According to LDA, Sn2Ge4SiC (Fmm2) has a heat of formation of 0.33 eV atom⁻¹.

At the WC level, W2SiGe (Cmmm) (remark: doubtful: it includes the strain energy of another functional's geometry) shows a heat of formation of 0.30 eV atom⁻¹.